First-principles data

According to ωB97X-D3(BJ), the product adduct Ti(N(CH$_3$)$_2$)3I···HN(CH$_3$)$_2$ of the gas-phase protolysis of Ti(N(CH$_3$)$_2$)4 by HI (multiplicity = 1) has a Ti–N separation for the bond that undergoes scission in the reaction of 2.41 Å, a Mayer bond order of the Ti–N bond broken in the reaction of 0.28, a H–I separation for the bond that undergoes scission in the reaction of 3.12 Å, a Mayer bond order of the H–I bond broken in the reaction of 0.00, a titanium–iodine distance for the bond that the reaction forms of 2.69 Å and a Ti–I Mayer BO (bond made in the reaction) of 0.94.

According to ωB97X-D3(BJ), the gas-phase protolysis Ti(CH3)(NH2)Cp2 + NH3 → Ti(NH2)2Cp2 + CH4 has a Ti–N internuclear separation for the new bond in the first-listed product of 1.96 Å, a MBO(Ti–N) for the new bond in the first product of 1.12, a Hirshfeld charge of Ti in the first product of 0.38 e, a length of the newly formed H–C bond in the second product of 1.10 Å and a second-product Mayer bond order for the newly created H–C bond of 1.00.

According to B3LYP-D4/C-PCM, intermediate, Ti-N cleavage in TiF$_3$-NH$_2$ by HF (aq), oxidized Ti-nitride surface cluster model (3 further explicit waters, etchant at 1 mol/L, a path on which the metal first binds the new group; at this point: with the bond whole and a new group other than water on the metal) has a distance between the central Ti and the leaving N of 2.221 Å, a Ti–O bond distance (new bond) of 2.115 Å and an angle of the new bond relative to the bond to the leaving group of 85 degrees.

At the ωB97X-D3(BJ) level, the product complex of the gas-phase reaction Ti(N(CH3)2)4 + SiH3NHSiH3 → Ti(N(SiH3)2)(N(CH3)2)3 + HN(CH3)2 (singlet; second reactant: a molecular model of an imide bridge; surface modeled: silicon nitride) shows a Ti–N separation for the bond that undergoes scission in the reaction of 2.42 Å, a Mayer bond order of the Ti–N bond broken in the reaction of 0.31, a H–N separation for the bond that undergoes scission in the reaction of 3.02 Å, a Mayer bond order of the H–N bond broken in the reaction of 0.00, a titanium–nitrogen distance for the bond that the reaction forms of 1.98 Å and a Ti–N Mayer BO (bond made in the reaction) of 0.82.